First-principles data

compound; space group; system; theory; remark; -d ln D/d(1/kBT) at 300 °C, D being the net-transport (not tracer) diffusivity of Re along a [eV]; log10 of the mass-transport (non-tracer) diffusion coefficient of Re along the a axis in cm²/s at 100 °C; log10 of the mass-transport (non-tracer) diffusion coefficient of Re along the a axis in cm²/s at 300 °C; log10 of the mass-transport (non-tracer) diffusion coefficient of Re along the a axis in cm²/s at 400 °C
Al6Re; Cmcm; ideal stoichiometry; PBEsol + transition-state theory with r2SCAN vibrations; "the same calculation in r2SCAN missed its lab check on diffusion in compounds; a lower path may exist"; 3.80; -50.1; -32.2; -27.3